## adsorbate-free Ir(111), surface Ir atom (bonded to 9 Ir, and to N of the adsorbate; 0.1 Å above the adsorbate-free surface's top heavy atom; one of 2 alike) beside intact adsorbed SiMe2(NMe2)2, coverage 0.98 per nm²
PBEsol ΔSCF on r²SCAN+rVV10 geometries results
remark: its lab check passed, but had no case like this
core-level Ir 4f7/2 binding energy (from the Fermi level, calibrated to one measured line): 60.60 eV
core-level Ir 4f7/2 binding-energy shift (relative to the substrate's own line): -0.21 eV